Simulation summary

Si–N bond-breaking reaction between H3PO4 and Si(NHSiH3)3-NH2 (silicon nitride in the cluster approximation) under aqueous conditions, 3 additional explicit water molecules, 1 M etchant, associative mechanism; ωB97M-V/C-PCM//B3LYP-D4 (remark: this method missed its lab check); ΔG of the reactant complex vs. separated reactants (25 °C): 5.7 kJ mol⁻¹; Gibbs energy of activation Δ‡G for TS1 measured from the isolated reactants (formation of the Si-O bond, 25 °C): 32.3 kJ mol⁻¹; G(first intermediate, adduct) − G(separated reactants) at 25 °C: -18.1 kJ mol⁻¹; Gibbs free energy of the second transition state (H transfer) relative to the separated reactants at 25 °C: -7.8 kJ mol⁻¹; relative free energy at 25 °C of the adduct formed as the second intermediate, with the sum of the isolated reactants set to zero: -9.1 kJ mol⁻¹; Gibbs free energy change from the isolated reactants to transition state 3 (silicon–nitrogen bond scission) at 25 °C: 3.0 kJ mol⁻¹
aqueous cleavage of the Si-Si bond of Si(BH3⁻)(SiH3)(OH)-SiH3 (a cluster model of silicon with boron) by water, direct mechanism in pure water, no adduct, 3 extra explicit H2O; r2SCAN-D4/SMD//B3LYP-D4 (remark: this method missed its lab check); ΔG of the reactant complex vs. separated reactants (25 °C): 11.9 kJ mol⁻¹; relative Gibbs free energy of TS1 (Si-O bond making, Si-Si bond breaking, 25 °C, separated reactants = 0): 113.3 kJ mol⁻¹; ΔG of the intermediate vs. separated reactants (bond broken, new group bound to the center, 25 °C): 88.4 kJ mol⁻¹; G_rel of the product complex (25 °C, reference: infinitely separated reactants): -70.1 kJ mol⁻¹